Computed values

## AgBC4N4 [No. 215]
r2SCAN results
ε(0): 3

## AgRbCs4O2Te [No. 123]
r2SCAN+D4 results
ε(0): 9

## AlIrHfMg [No. 216]
r2SCAN results
ε(0): 33

## RbCl2 [No. 139], on the lattice of CsCl2
r2SCAN results
ε(0): 9